With PBEsol+D3(BJ), we obtain for ordered In0.25Ga0.75S (space group #156) (remark: doubtful: it includes the strain energy of another functional's geometry) a formation energy from the elements of -0.7 eV atom⁻¹.
Calculations on Mn (space group I4/mmm) with PBE yield a volumetric mass density of 7.948 g/cc, a mean nearest-neighbor separation of 2.511 Å, a length of lattice vector a of 2.578 Å, a c of 3.454 Å and a ⟨d⟩ from the Mn site to its 12 NNs of 2.533 Å. In experiments on Mn (body-centered tetragonal, I4/mmm), a = 3.023, c = 2.92 Å (film, pseudomorphic on V(001), up to 15 A thick). In experiments on Mn (body-centred cubic), the density is 7.43 g/cm³.